HSE06 hybrid DFT predicts that Pb₂CdF₆ in No. 139 has a calculated band gap Eg of 4.7 eV.
r2SCAN+U gives K8Ni2Mo3O16 in P1 a formation energy from the elements of -1.9 eV/atom.